Computed values

| formula | space group | system | functional | remark | e²qQ/h of ⁷³Ge [MHz] | net spin within the atom's Voronoi cell [electrons] |
|---|---|---|---|---|---|---|
| alpha-quartz GeO2 | No. 152 | Al-on-Ge substitution next to H at an interstitial site, charge +1, spin 1/2, about C1 symmetry, nucleus: Ge with 4 O at 1.72 to 1.83 Å, 1.83 Å from the atom with the most spin | PBEsol on HSE06 geometries | HSE06, which gave the structure, may spread the hole too far | -36.7 | -0.006 |